Computed values

Within r²SCAN, Hf₅Ga₂B₈ in P-6m2 is found to have a shear modulus of 112 GPa and a Young's modulus of 282 GPa.
Ti₁₁Pt₃B₁₂C₄ in P-3m1 was studied in r²SCAN, where its net magnetic moment equals 0.0 μB/atom.
Interstitial H in InAl3O6 in R3 was studied in r²SCAN, where its volume that one added H atom takes up equals 7.4 Å³ and its change of the cell's net moment with one H atom added equals 0.00 μB.
Pb₈Zr₇TcO₂₄ in R3 was studied in HSEsol, where its formation energy equals -2.4 eV/atom.
Within r²SCAN, DyRuSi₂ in P2₁/m (remark: 4f moments left out) is found to have a net magnetic moment of 0.0 μB/atom.
Within HSE06, CaPd₃Ti₄O₁₂ in Im-3 is found to have a calculated least direct gap of 2.15 eV, a calculated band gap with spin-orbit coupling of 2.13 eV, a density of 5.93 g/cm³ and an energy above competing phases of 90 meV/atom.
Within r2SCAN+rVV10, Ta₄Se₉ in Amm2 is found to have a net magnetic moment of 0.0 μB/atom.
A neutral gallium monovacancy in CdInGaGeN₄ in I-4 was studied in r²SCAN (remark: unsure), where its change of the net moment by a vacancy equals 0.00 μB.
Cu₂MgAl₃PS₅ in P-4m2 was studied in r²SCAN, where its density equals 3.03 g/cm³, its energy above competing phases equals 25 meV/atom and its cohesive energy equals 4.23 eV/atom.
Na₂LiBiO₄ in P2/c was studied in an optimally tuned hybrid (PBE-based, with a spin-orbit correction), where its calculated excess of the least direct gap over the band gap, by the optimally tuned hybrid equals 0.24 eV.
Within r²SCAN, TbZnAsO in P4/nmm is found to have a volume of 17 Å³/atom.
MgZn₄O₅ in I-4 was studied in r2SCAN+rVV10, where its volume equals 12 Å³/atom.